Calculated properties

C3 Hf3 Ti2 W1 [No. 156] | hybrid DFT (HSE06) | cell volume per atom: 14.6 Å3/atom
Ba4 Bi1 Br1 Te2 [No. 139], on the lattice of Sr4BiTe2Br | PET-OMat-S (machine-learned potential) (remark: without LO-TO splitting) | highest-frequency Γ mode without LO–TO splitting: 138 cm-1
N1 Ni1 Ti3 [No. 63] | DFT (PBEsol) | cell volume per atom: 12.4 Å3/atom
Cd2 Se7 Zn5 [No. 160], on the lattice of Cd2Zn5S7 | DFT (PBEsol) | theoretical minimum vertical band gap: 1.100 eV
YSc2In3TeS5 [Cm] | hybrid DFT (HSE06) | theoretical band gap: 1.96 eV
α-quartz germanium dioxide [No. 152] | HSE12s | theoretical band gap: 5.91 eV [measured: band gap 6.6 eV (hexagonal, quartz type)]
Ti3ZnAl2 [P4/mmm] | MACE-MPA-0 (machine-learned potential) | C44: 110.8 GPa | ν$_H$: 0.272 | longitudinal wave velocity of the polycrystalline aggregate: 6.807 km/s | transverse elastic wave velocity in the polycrystal: 3.810 km/s | Debye temperature from elastic constants: 501.6 K
ordered CdS$_{0.5}$Se$_{0.5}$ [No. 115] | PBEsol on HSE06 bands with spin–orbit coupling (remark: doubtful) | basal-plane hole mobility at 300 K: 44.30 cm²/(V s) | hole drift mobility μ$_p$ (∥ c, T = 300 K): 34.02 cm²/(V s) | ⟨μ$_h$⟩ in the strained plane (300 K): 39.16 cm²/(V s) | out-of-plane hole mobility at 300 K (normal to the strain plane): 44.30 cm²/(V s)